h-BN, interstitial palladium atom (Pd_i)
functional: DFT-HSE06
remark: a lower state may be missing; less sure for a partly filled d or f shell; the host's gap may be too narrow; this method missed its lab check
transition level ε(+1/0) measured from the VBM: 1.52 eV
donor ionization energy (+1/0): 3.99 eV
transition level ε(0/−2) measured from the VBM: 5.10 eV
transition level ε(0/−2) measured down from the CBM: 0.41 eV

gaseous SiH2Cl2⁻, doublet, anion of: dichlorosilane (DCS)
functional: ωB97X-D3(BJ)
Hirshfeld atomic charge of Si: 0.04 e
Hirshfeld charge q(H) per atom: -0.11 e
Hirshfeld charge q(Cl) per atom: -0.41 e
net Hirshfeld spin population at the Si site: 0.64
Hirshfeld spin density on each hydrogen atom: 0.03
Hirshfeld spin density on each chlorine atom: 0.15

F-terminated Si(100)-(2×1), one F per dimer atom, etch step F2(g) → F (on a further Si and a further Si) + F (on the site's own Si), with the surface's Si-Si parted (the first reaction of F2 near the Si-Si back bond of (*Si)2SiF2; once the site has reacted with 1 F2), cell area 1.18 nm²
functional: r²SCAN+rVV10
remark: the saddle may be that of another motion
ZPE correction to the activation energy from the adsorbed state: -0.01 eV
ΔZPE‡ (separated reactants → TS): 0.02 eV

isolated Cu adatom on Ru(0001) whose top layer contains Cr at a fraction of 1/4
functional: transition-state theory on RPBE with PBEsol's prefactor
remark: not checked against measurements; the added element's arrangement is assumed; only a scale, as the barrier is under 3 kT
jump rate per path along the easiest diffusion direction at 400 °C: 1e+11 s⁻¹

an isolated pair of neutral S and Hf atoms, lowest electronic state found, classical scattering by the repulsive part of the potential, by centre-of-mass energy
functional: scalar-relativistic ωB97M-V
remark: not checked against measurements
diffusion cross section at 100 eV: 4.05 Å²
diffusion cross section at 300 eV: 2.49 Å²
diffusion cross section at 1000 eV: 1.30 Å²
diffusion cross section at 3000 eV: 0.673 Å²

near-interface Si dangling bond (back bonds: 2 Si, 1 O) in HfO2 on Si(001), 0.6 Å into the Si from interface 2, the lower (001) face of Si against HfO2, total charge 0, reaction: Si• + H2 → Si-H + H
functional: DFT-r2SCAN
remark: one path at one site in one model; the released atom ends up bonded, not free; the same calculation in HSE06 missed its lab check
IS energy referenced to the separated reactants, neutral dangling bond and gas-phase H2: 0.20 eV
energy of the transition state with respect to the neutral dangling bond plus free H2: 0.88 eV
relative energy of the final state (zero: separated neutral dangling bond and H2 gas molecule): 0.18 eV
reaction energy for infinitely separated reactants and products: 1.06 eV

O-deficient orthorhombic Pca2_1 ZrO2 with uncompensated vacancies on 3.12% of the O sites, Zr32O62 periodic cell, no epitaxial constraint, relaxed lattice
functional: r²SCAN+rVV10
Z*(Zr), mean: 5.29 e
Z*(O), mean: -2.73 e

planar-constrained hexagonal h-AlN with 41.7% of the cations replaced by Sc, epitaxial constraint: wurtzite-phase (0001), biaxial strain -1%, single quasirandom configuration, Al28Sc20N48
functional: r²SCAN+rVV10
remark: not checked against measurements
a lattice parameter: 3.275 Å
cell parameter c: 4.530 Å

gas-phase reaction Ge(Me-amd)2 + H2O → Ge(OH)(Me-amd) + HMe-amd, Me-amd: N,N'-dimethylacetamidinato
functional: ωB97M-V//PBE0-D3(BJ)
remark: not checked against measurements
enthalpy change of the reaction at 298 K: -17.3 kJ mol⁻¹
Gibbs free energy change of the reaction at 298 K and 1 bar: -26 kJ mol⁻¹
Gibbs free energy change of the reaction at 500 K and 1 bar: -35 kJ mol⁻¹
Gibbs free energy change of the reaction at 700 K and 1 bar: -45 kJ mol⁻¹

amorphous form of Ga2O3, Ga atom (neighbours O at 1.82, 1.85, 1.88 and 1.88 Å; nearest metal Ga at 2.87 Å; 4.81 Å from the defect) at interstitial H (charge 0; as a hydroxyl; nearest metals Ga at 2.1 Å, Ga at 2.4 Å, Ga at 2.6 Å, Ga at 2.9 Å and Ga at 3.4 Å)
functional: DFT-r2SCAN
remark: not checked against measurements; a learned potential made the glass; this method's Ga and In couplings were 30 to 70% too small in two measured radicals; the isotropic part lacks core polarization; this form is never the stable one in HSE06
isotropic hyperfine parameter for ⁶⁹Ga: 46.5 MHz
smallest-magnitude ⁶⁹Ga A-tensor principal value: 43.3 MHz
⁶⁹Ga HFC tensor principal value of intermediate magnitude: 43.5 MHz
principal ⁶⁹Ga hyperfine coupling constant of largest magnitude: 52.7 MHz

amorphous In-Ga-Zn-O (In:Ga:Zn = 5:1:6), O atom (bonded to 3 In and 1 Ga at 1.82 to 2.52 Å), quenched structure 1, no defects
functional: HSE06 on r²SCAN geometries
remark: such values missed their lab check; a learned potential made the glass
nuclear quadrupole coupling constant C_Q of ¹⁷O: -4.16 MHz

bare a-InGaZnO4, In atom (in C6H15InN; bonded to 2 C and N, and to O of the surface) of reacted (3-dimethylaminopropyl)dimethylindium (split into C6H15InN (on O) and CH3 (on In)), adsorbed at a surface density of 0.86 × 10¹⁴ per cm²
functional: HSE06 ΔSCF on r²SCAN+rVV10 geometries
remark: not checked against measurements; one small patch, and a learned potential made the glass; other products may be lower
core-level In 3d5/2 binding-energy shift (relative to In bonded to 3 C and N in gaseous InMe2(dmp)): 1.28 eV

exchange reaction TaF5(g) + SiH2I2(g) → TaF4I(g) + SiH2FI(g)
functional: transition-state theory with Eckart tunneling on PBE0-D3(BJ)//ωB97X-D3(BJ)
remark: not checked against measurements
log₁₀[k∞(100 °C)/(cm³ molec⁻¹ s⁻¹)]: -21.6
log₁₀[k∞(200 °C)/(cm³ molec⁻¹ s⁻¹)]: -20.2
log₁₀[k∞(300 °C)/(cm³ molec⁻¹ s⁻¹)]: -19.2
log₁₀[k∞(400 °C)/(cm³ molec⁻¹ s⁻¹)]: -18.5

gaseous Mn(OAc)2⁻, septet, anion of: bis(acetato)manganese
functional: ωB97X-D3(BJ)
remark: a ground state's spin is unsure
Hirshfeld atomic charge of Mn: 0.03 e
Hirshfeld charge on each acetato ligand: -0.51 e
net Hirshfeld spin population at the Mn site: 5.67
Hirshfeld spin population on each acetato ligand: 0.17

one Na atom on free-standing pristine monolayer GaS
functional: rev-vdW-DF2 on r²SCAN+rVV10 geometries
remark: the same calculation in r2SCAN+rVV10 missed its lab check
maximum binding energy over all sites, relative to the free atom (positive = bound): 0.76 eV
transition-state energy relative to the isolated atom, for passage through the sheet: 1.53 eV

amorphous SiO2 surface bearing 4.1 OH groups per nm², reaction nPrCOOH → C4H7O2* + H* (by O-H scission, opening one of the surface's Si-O bonds; nPrCOOH = butanoic acid), A = 1.45 nm², P = 10 Pa
functional: transition-state theory on r²SCAN+rVV10
remark: this method missed its lab check on sticking probabilities; one patch of a glass that a learned potential made; the slab has a lower form; with estimated vibrations
log10 of the attempt frequency for reaction from the adsorbed state in s⁻¹ at 250 °C: 12.6
log10 of the rate constant from the adsorbed state in s⁻¹ at 250 °C: 1.7